DFT results

* bare GaAs(111)A-(2×2), neutral Si atom on As's site, surface supercell of 1.66 nm²: r2SCAN+rVV10 (remark: a carrier lies partly on the slab's underside) mean length of the Si atom's bonds to the host (in the second atomic layer (a fourfold site)) 2.41 Å, mean length of the Si atom's bonds to the host (in the second atomic layer (a threefold site)) 2.39 Å, mean host–Si bond length, layer 4 2.38 Å, average Si–host bond length for Si in the sixth atomic layer 2.38 Å